## (10-11) FeCo2Ni2 surface (R-3m), film 8.5 angstroms in thickness
DFT-PBEsol results
average nearest-neighbor distance: 2.400 angstrom
separation of the film's two opposite outermost atomic planes: 7.845 angstrom
separation of the closest pair of atoms: 2.354 angstrom

## Pt4NiCu5, film with its surfaces parallel to the (100) planes, ≈13-Å-thick layer with the outermost Cu substituted by Ru, indices in the ordered crystal's lattice basis
DFT-PBEsol results
average nearest-neighbor distance: 2.550 angstrom
distance between the outermost atomic planes: 11.60 angstrom
nearest-neighbor distance between a substituted site and the rest of the film: 2.536 angstrom

## (110) Hf2Pt2InSb surface (I-42d), film 6.7 angstroms in thickness
DFT (r2SCAN) results
average nearest-neighbor distance: 2.696 angstrom
separation of the film's two opposite outermost atomic planes: 4.847 angstrom
separation of the closest pair of atoms: 2.623 angstrom

## Nb2Cu, (001) film, about 9 Å thick, with Cr for the outermost Nb
DFT-PBEsol results
average nearest-neighbor distance: 2.580 angstrom
distance between the outermost atomic planes: 6.536 angstrom
nearest-neighbor distance between a substituted site and the rest of the film: 2.582 angstrom